Computed values

Crystal	Symmetry	System	Functional	Remark	Result
ordered Hf$_{0.5}$Zr$_{0.5}$O$_{2}$	Pc	nitrogen substituting for oxygen (N$_{\mathrm{O}}$), on the O sublattice with 2 Hf and 1 Zr neighbours, average bond length 2.11 Å, total magnetization 1 μB for q = 0 and 0 μB for q = -1, in a metastable structure at q = -1	DD-r2SCAN	one charge is never the lowest (negative U)	acceptor ionization energy (0/-1) 2.73 eV; (0/-1) defect level below the bottom of the conduction band 3.60 eV
B-Nb$_{2}$O$_{5}$	-	arsenic substituting for oxygen (As$_{\mathrm{O}}$), site 8f (2 × Nb, mean bond length 1.94 Å)	HSE06	a lower state may be missing; an unsure finite-size correction; the host's gap is unsure; not checked against measurements	(+7/+5) defect level above the top of the valence band 2.04 eV; (+7/+5) defect level below the bottom of the conduction band 2.04 eV